compound & symmetry & case & method & remark & magnetic moment [μB per atom] \\
\hline
MnFe$_3$ & P4/mmm, tetragonal & - & DFT-LDA & - & 1.7 \\
RuRhCoAl & P3m1 & (11-20) surface, 4.1 Å film & hybrid DFT (HSE06) & - & 1.1 \\
MoCr & - & film with its surfaces parallel to the (110) planes, about 10 Å thick, with iron in place of the outermost chromium & DFT (r2SCAN) & doubtful & 0.5 \\
Co7Ni & Immm & - & DFT (r2SCAN) & - & 1.7 \\